Simulation summary

the gas-phase protolysis TiCl4 + CH3SH → Ti(CH3S)Cl3 + HCl | PW6B95-D3(BJ)//ωB97X-D3(BJ) (remark: the same calculation in ωB97M-V missed its lab check on activation energies) | activation enthalpy at 298 K (from separated reactants, singlet path): 68.7 kJ/mol
gas-phase abstraction Sc(Me-amd)3 + OH → Sc(CH3NC(CH2)NCH3)(Me-amd)2 + H2O, Me-amd: N,N'-dimethylacetamidinate | r2SCAN-D4//ωB97X-D3(BJ) (remark: the same calculation in ωB97M-V missed its lab check on activation energies) | activation enthalpy at 298 K (from separated reactants, doublet path): -47.4 kJ/mol